1. Bi3SbTe6 (R-3m), interstitial Cr, an ordered alloy: DD-RSH-CAM distance between Cr and its nearest neighbor Te in the +2 charge state 2.85 Å, distance between Cr and its nearest neighbor Te in the +1 charge state 2.89 Å